Compound	Symmetry	Method	Result
AgCdLiSe₃SiTe	P1	SevenNet-l3i5 (machine-learned potential)	v_t (polycrystal) 1.579 km/s; θ_D from elastic constants 175.9 K
Ag2CdHfS2Te2	Fmm2	HISS	theoretical smallest direct gap 1.981 eV; hole eff. mass (directional harmonic avg.) 0.563 m_0